First-principles data

Experiment gives In0.25Ga0.75Sb (alloy, F-43m) a band gap of 0.5 eV (polycrystal, 300 K, electrical and optical). Calculations on ordered In0.25Ga0.75Sb (P-4m2) with RPBE yield a theoretical energy gap of 0.00 eV.